First-principles data

Pt2CoGa (I4/mmm) by r²SCAN -> ωp 5.76 eV, r.m.s. Fermi speed 8.54 ×10⁵ m/s, ρ·λ 14.2 ×10⁻¹⁶ Ω m², smallest intraband plasma frequency 5.02 eV, max. plasma freq. 7.01 eV, resistivity scaling figure of merit ρλ for the best axis 9.69 ×10⁻¹⁶ Ω m²
La5Zn5Ga2 (C2/m) by r²SCAN -> ωp 2.13 eV, r.m.s. Fermi speed 2.30 ×10⁵ m/s, ρ·λ 27.5 ×10⁻¹⁶ Ω m², smallest intraband plasma frequency 1.89 eV, max. plasma freq. 2.49 eV, resistivity scaling figure of merit ρλ for the best axis 21.7 ×10⁻¹⁶ Ω m²
Mg3Rh3Ga2 (Immm) by r²SCAN -> ωp 3.80 eV, r.m.s. Fermi speed 6.28 ×10⁵ m/s, ρ·λ 22.6 ×10⁻¹⁶ Ω m², smallest intraband plasma frequency 3.35 eV, max. plasma freq. 4.54 eV, resistivity scaling figure of merit ρλ for the best axis 17.5 ×10⁻¹⁶ Ω m²
Fe2Ge (I4/mmm) by r²SCAN -> ωp 6.41 eV, r.m.s. Fermi speed 5.78 ×10⁵ m/s, ρ·λ 8.27 ×10⁻¹⁶ Ω m², smallest intraband plasma frequency 6.30 eV, max. plasma freq. 6.62 eV, resistivity scaling figure of merit ρλ for the best axis 7.81 ×10⁻¹⁶ Ω m²
Y2NiRh2Si3 (Amm2) by r²SCAN -> ωp 4.01 eV, r.m.s. Fermi speed 5.17 ×10⁵ m/s, ρ·λ 16.6 ×10⁻¹⁶ Ω m², smallest intraband plasma frequency 3.42 eV, max. plasma freq. 4.73 eV, resistivity scaling figure of merit ρλ for the best axis 14.1 ×10⁻¹⁶ Ω m²
Ni3RhAl4 (P4/mmm) by r²SCAN -> ωp 5.59 eV, r.m.s. Fermi speed 6.69 ×10⁵ m/s, ρ·λ 10.9 ×10⁻¹⁶ Ω m², smallest intraband plasma frequency 4.79 eV, max. plasma freq. 5.95 eV, resistivity scaling figure of merit ρλ for the best axis 9.60 ×10⁻¹⁶ Ω m²
Au5Ga (Cmmm) by r²SCAN -> ωp 6.79 eV, r.m.s. Fermi speed 10.2 ×10⁵ m/s, ρ·λ 11.2 ×10⁻¹⁶ Ω m², smallest intraband plasma frequency 6.23 eV, max. plasma freq. 7.38 eV, resistivity scaling figure of merit ρλ for the best axis 9.35 ×10⁻¹⁶ Ω m²
ScZr2Zn (Cm) by r²SCAN -> ωp 2.60 eV, r.m.s. Fermi speed 2.60 ×10⁵ m/s, ρ·λ 20.5 ×10⁻¹⁶ Ω m², smallest intraband plasma frequency 2.22 eV, max. plasma freq. 3.06 eV, resistivity scaling figure of merit ρλ for the best axis 16.1 ×10⁻¹⁶ Ω m²
LaNi3AuGa (P2/m) by r²SCAN -> ωp 4.04 eV, r.m.s. Fermi speed 4.15 ×10⁵ m/s, ρ·λ 13.3 ×10⁻¹⁶ Ω m², smallest intraband plasma frequency 3.19 eV, max. plasma freq. 4.41 eV, resistivity scaling figure of merit ρλ for the best axis 11.1 ×10⁻¹⁶ Ω m²
Ca3Ag4In4 (Immm) by r²SCAN -> ωp 4.39 eV, r.m.s. Fermi speed 6.22 ×10⁵ m/s, ρ·λ 17.7 ×10⁻¹⁶ Ω m², smallest intraband plasma frequency 3.83 eV, max. plasma freq. 4.67 eV, resistivity scaling figure of merit ρλ for the best axis 16.0 ×10⁻¹⁶ Ω m²
YPdAs (P-62m) by r²SCAN -> ωp 1.29 eV, r.m.s. Fermi speed 3.58 ×10⁵ m/s, ρ·λ 114 ×10⁻¹⁶ Ω m², smallest intraband plasma frequency 1.00 eV, max. plasma freq. 1.73 eV, resistivity scaling figure of merit ρλ for the best axis 67.7 ×10⁻¹⁶ Ω m²
Ag5Au6Ge (Immm) by r²SCAN -> ωp 5.97 eV, r.m.s. Fermi speed 9.03 ×10⁵ m/s, ρ·λ 13.0 ×10⁻¹⁶ Ω m², smallest intraband plasma frequency 5.77 eV, max. plasma freq. 6.12 eV, resistivity scaling figure of merit ρλ for the best axis 12.3 ×10⁻¹⁶ Ω m²
Sc8As3Se4S (R-3m) by r²SCAN -> ωp 3.86 eV, r.m.s. Fermi speed 5.12 ×10⁵ m/s, ρ·λ 18.1 ×10⁻¹⁶ Ω m², smallest intraband plasma frequency 3.31 eV, max. plasma freq. 4.10 eV, resistivity scaling figure of merit ρλ for the best axis 16.1 ×10⁻¹⁶ Ω m²
Sr3Mg6In5 (Immm) by r²SCAN -> ωp 3.41 eV, r.m.s. Fermi speed 4.85 ×10⁵ m/s, ρ·λ 23.4 ×10⁻¹⁶ Ω m², smallest intraband plasma frequency 2.37 eV, max. plasma freq. 3.85 eV, resistivity scaling figure of merit ρλ for the best axis 18.7 ×10⁻¹⁶ Ω m²
BaPt2GeBi (P2_1/m) by r²SCAN -> ωp 3.47 eV, r.m.s. Fermi speed 5.70 ×10⁵ m/s, ρ·λ 25.3 ×10⁻¹⁶ Ω m², smallest intraband plasma frequency 2.48 eV, max. plasma freq. 4.01 eV, resistivity scaling figure of merit ρλ for the best axis 19.4 ×10⁻¹⁶ Ω m²
Pd2PtCu (Cmmm) by r²SCAN -> ωp 6.79 eV, r.m.s. Fermi speed 5.17 ×10⁵ m/s, ρ·λ 6.20 ×10⁻¹⁶ Ω m², smallest intraband plasma frequency 6.30 eV, max. plasma freq. 7.59 eV, resistivity scaling figure of merit ρλ for the best axis 5.17 ×10⁻¹⁶ Ω m²
Ca3LaY2Te6 (C2/m) by r²SCAN+rVV10 -> ωp 3.72 eV, r.m.s. Fermi speed 6.18 ×10⁵ m/s, ρ·λ 22.8 ×10⁻¹⁶ Ω m², smallest intraband plasma frequency 3.02 eV, max. plasma freq. 4.02 eV, resistivity scaling figure of merit ρλ for the best axis 19.6 ×10⁻¹⁶ Ω m²
Nb5Ir4Au (P4/mmm) by r²SCAN -> ωp 6.14 eV, r.m.s. Fermi speed 5.46 ×10⁵ m/s, ρ·λ 7.56 ×10⁻¹⁶ Ω m², smallest intraband plasma frequency 4.59 eV, max. plasma freq. 6.78 eV, resistivity scaling figure of merit ρλ for the best axis 6.12 ×10⁻¹⁶ Ω m²
Bi2CdRhO6 (R3) by r²SCAN -> ωp 0.72 eV, r.m.s. Fermi speed 1.54 ×10⁵ m/s, ρ·λ 155 ×10⁻¹⁶ Ω m², smallest intraband plasma frequency 0.50 eV, max. plasma freq. 0.81 eV, resistivity scaling figure of merit ρλ for the best axis 127 ×10⁻¹⁶ Ω m²
YMgPd4Ga2 (P4/mmm) by r²SCAN -> ωp 6.00 eV, r.m.s. Fermi speed 7.14 ×10⁵ m/s, ρ·λ 9.99 ×10⁻¹⁶ Ω m², smallest intraband plasma frequency 5.59 eV, max. plasma freq. 6.19 eV, resistivity scaling figure of merit ρλ for the best axis 9.57 ×10⁻¹⁶ Ω m²
Ag5Au6Zn (Cmmm) by r²SCAN -> ωp 7.67 eV, r.m.s. Fermi speed 11.9 ×10⁵ m/s, ρ·λ 10.6 ×10⁻¹⁶ Ω m², smallest intraband plasma frequency 7.59 eV, max. plasma freq. 7.71 eV, resistivity scaling figure of merit ρλ for the best axis 10.4 ×10⁻¹⁶ Ω m²
CrFeP2 (Pmn2_1) by r²SCAN -> ωp 2.73 eV, r.m.s. Fermi speed 3.32 ×10⁵ m/s, ρ·λ 23.9 ×10⁻¹⁶ Ω m², smallest intraband plasma frequency 1.95 eV, max. plasma freq. 3.47 eV, resistivity scaling figure of merit ρλ for the best axis 13.8 ×10⁻¹⁶ Ω m²
Sr2Mg3Zn6 (Cmmm) by r²SCAN -> ωp 5.18 eV, r.m.s. Fermi speed 7.36 ×10⁵ m/s, ρ·λ 14.5 ×10⁻¹⁶ Ω m², smallest intraband plasma frequency 4.60 eV, max. plasma freq. 5.92 eV, resistivity scaling figure of merit ρλ for the best axis 10.8 ×10⁻¹⁶ Ω m²
InGaSn (Fmmm) by r²SCAN -> ωp 8.40 eV, r.m.s. Fermi speed 12.4 ×10⁵ m/s, ρ·λ 9.01 ×10⁻¹⁶ Ω m², smallest intraband plasma frequency 7.78 eV, max. plasma freq. 9.10 eV, resistivity scaling figure of merit ρλ for the best axis 7.96 ×10⁻¹⁶ Ω m²